Computed values

compound & symmetry & functional & remark & compression modulus [GPa] \\
\hline
tantalum zirconium niobium nitride Ta₃ZrNb₂N₃ & #8 & MACE-MPA-0 (machine-learned potential) & - & 261 \\
Cd2ZnHgTe4 & Cm & SevenNet-0+D3(BJ) (machine-learned potential) & - & 41 \\
CoCu intermetallic & #166 & PET-OMat-S (machine-learned potential) & - & 169 \\
RbC8 & P6/mmm & DFT-LDA & - & 112 \\
mercury zinc sulfide HgZn₄S₅ & #160 & PET-MAD-S 1.6 (machine-learned potential) & - & 70 \\
Cs2CdHgCl6 & Fm-3m & DFT-LDA & doubtful: the cell is unstable against strain in DFT & 43 \\
hafnium tantalum silicide HfTaSi₄ & #12 & MACE-MPA-0 (machine-learned potential) & - & 165 \\
Nb2Mo2SeS5 & Pm & GFN1-xTB (tight binding) & - & 71 \\
W4Se5Te3 & P3m1 & MACE-MPA-0+D3(BJ) (machine-learned potential) & - & 57 \\
Ta3Nb3W2 & Pmmm & PET-OMat-S (machine-learned potential) & - & 202 \\
half-Heusler LiGaSi & - & GGA-PBEsol & - & 64 \\
scandium tantalum indium carbide ScTaInC & #187 & PET-OMAD-S (machine-learned potential) & - & 120 \\
Be3 S2 Se3 Te1 Zn3 & #157 & MACE-MPA-0 (machine-learned potential) & - & 66 \\
zinc-blende SnGe & - & PET-OMAD-S (machine-learned potential) & - & 49 \\
Li1 Na1 Nb1 O6 Ta1 & #146 & SevenNet-0 (machine-learned potential) & - & 97 \\
cesium rubidium nickel chloride CsRbNi₂Cl₆ & #187 & r²SCAN+rVV10 & - & 24 \\
Al1 Ga1 In3 N8 Sc2 Y1 & #8 & PET-OMAD-S (machine-learned potential) & - & 184 \\
In2Ga2Se3Te & Pm & PET-MAD-S 1.6+D3(BJ) (machine-learned potential) & - & 27 \\
sodium silver lithium selenide NaAgLi₂Se₂ & #115 & GGA-PBE & - & 36 \\
Cd2TeSe & P-4m2 & optB88-vdW & - & 41 \\
Bi3 Cu4 S8 Sb1 & #6 & PET-OMAD-S (machine-learned potential) & - & 58 \\
Ba1 Mg1 N1 Na2 O8 P1 & #143 & GGA-PBE & - & 72 \\
hafnium titanium nitride HfTiN₂ & #12 & PET-OMAD-S (machine-learned potential) & - & 264 \\
Ge1 Mg2 O6 Si1 & #8 & MACE-MPA-0 (machine-learned potential) & - & 140 \\